Simulation summary

| Formula | Symmetry | Theory | Result | measured |
|---|---|---|---|---|
| tetragonal MgZr$_{3}$Os$_{2}$ | P4/mmm, #123 | r²SCAN+rVV10 | ρ$_{calc}$ 10.12 g/cm^3; signed distance to the hull of all other phases (positive above) 48 meV atom⁻¹; cohesive energy per atom 6.52 eV/atom; DOS(E$_{F}$) 0.21 per eV per atom | - |
| tetragonal Ag$_{2}$InGaS$_{4}$ | I$\bar{4}$2m, #121 | r2SCAN | ρ$_{calc}$ 4.78 g/cm^3; signed distance to the hull of all other phases (positive above) 19 meV atom⁻¹; cohesive energy per atom 3.42 eV/atom | - |
| orthorhombic Zr$_{3}$Ag$_{4}$Zn$_{2}$ | Cccm, #66 | r2SCAN | ρ$_{calc}$ 8.62 g/cm^3; signed distance to the hull of all other phases (positive above) 24 meV atom⁻¹; cohesive energy per atom 3.65 eV/atom; DOS(E$_{F}$) 0.33 per eV per atom | - |
| ReGa3 | P42/mnm | r²SCAN+rVV10 | ρ$_{calc}$ 9.00 g/cm^3; signed distance to the hull of all other phases (positive above) 45 meV atom⁻¹; cohesive energy per atom 4.35 eV/atom; DOS(E$_{F}$) 0.52 per eV per atom | - |
| monoclinic Tl$_{2}$ThSe$_{3}$ | P2$_{1}$/m, #11 | r²SCAN+rVV10 | ρ$_{calc}$ 7.61 g/cm^3; signed distance to the hull of all other phases (positive above) 18 meV atom⁻¹; cohesive energy per atom 4.44 eV/atom | - |
| rhombohedral CaZr(BO$_{3}$)$_{2}$ | R$\bar{3}$, #148 | r²SCAN+rVV10 | ρ$_{calc}$ 3.68 g/cm^3; signed distance to the hull of all other phases (positive above) 15 meV atom⁻¹; cohesive energy per atom 7.00 eV/atom | - |
| triclinic Cs$_{8}$Mg$_{3}$Hg(SeO$_{4}$)$_{8}$·24H$_{2}$O | P$\bar{1}$, #2 | r2SCAN | ρ$_{calc}$ 3.11 g/cm^3; signed distance to the hull of all other phases (positive above) 0 meV atom⁻¹; cohesive energy per atom 3.67 eV/atom | - |
| Mg2Ga2Se2S3 | P-3m1 | r²SCAN+rVV10 | ρ$_{calc}$ 3.83 g/cm^3; signed distance to the hull of all other phases (positive above) 2 meV atom⁻¹; cohesive energy per atom 3.89 eV/atom | - |
| Ag2GeTeO6 | R3 | r2SCAN | ρ$_{calc}$ 6.60 g/cm^3; signed distance to the hull of all other phases (positive above) -7 meV atom⁻¹; cohesive energy per atom 3.92 eV/atom | - |
| orthorhombic Bi$_{3}$InO$_{6}$ | Cmc2$_{1}$, #36 | r²SCAN+rVV10 | ρ$_{calc}$ 8.86 g/cm^3; signed distance to the hull of all other phases (positive above) 87 meV atom⁻¹; cohesive energy per atom 4.14 eV/atom | - |
| orthorhombic SiAs$_{2}$ | - | vdW-DF-cx | ρ$_{calc}$ 4.40 g/cm^3; signed distance to the hull of all other phases (positive above) -15 meV atom⁻¹ | density 4.3 g/cm³ |
| rhombohedral PtSe$_{2}$ | R$\bar{3}$m, #166 | r²SCAN+rVV10 | ρ$_{calc}$ 8.63 g/cm^3; signed distance to the hull of all other phases (positive above) 10 meV atom⁻¹; cohesive energy per atom 4.27 eV/atom | PtSe2 (P-3m1): density 9.53 g/cm³ |